1. Ta3Te2 (I4/mmm): r2SCAN+rVV10 calculated band gap 0.00 eV
2. Na3BeAlSi2O8 (P21212), (011) surface, ending in 2 O over Be: DFT-r2SCAN E$_{SS}$ − E$_{V}$ (filled surface states) 1.19 eV, bulk CBM minus lowest unoccupied surface-state energy 0.12 eV, mean in-plane tensile surface stress -0.1 N/m
3. wurtzite GaN (P63mc), Fe on Ga's site next to interstitial Ga: DFT-HSE06 (remark: Fe_Ga–Ga_i(+1) has rearranged away from the named sites; shallow levels aren't counted) lowest stable charge state 1 e
4. Mg$_{5}$ZnO$_{6}$ (C2/m), Mg on the Zn site, in the growth limit that most favours this defect: r2SCAN with HSE06 band edges (remark: Its formation energy is below zero at every Fermi level, so either the crystal takes up this defect in bulk, or a competing phase that would limit it isn't listed) defect formation energy at the valence band maximum (q = 0) -0.27 eV